Computed values

NiCl2 adspecies on the Al termination of Ni2Al3(10-11) was studied in r2SCAN+rVV10//rev-vdW-DF2 (remark: the same calculation in rev-vdW-DF2 missed its lab check), where its adsorption energy E_ads (negative = bound) equals -5.36 eV and its formation energy relative to Ni(s), HCl(g) and H2(g) equals -4.29 eV.
Within r2SCAN+rVV10, C2H4/GaN(0001) with OH and H2O on the top-layer Ga atoms in a 3:1 ratio (molecular adsorbate, areal density 0.95 nm⁻²) (remark: not checked against measurements; the slab has an unscreened polarization field; the surface is metastable, as it has a lower form) is found to have an adsorption energy (negative if bound) of -0.29 eV.